{"formula": "Cd2SeS", "sg": "P-4m2", "case": "N on S's site, in the growth that favours it most", "xc": "r2SCAN+rVV10 with HSE06 band edges", "defect formation energy E^f for a mid-gap Fermi level [eV]": 3.00}
{"formula": "wurtz-stannite CdLi₂SiS₄", "case": "Mg substitutional on Li, under the most favorable growth conditions for the defect", "xc": "r2SCAN with HSE06 band edges", "remark": "further charges may be stable", "defect formation energy E^f for a mid-gap Fermi level [eV]": 0.06}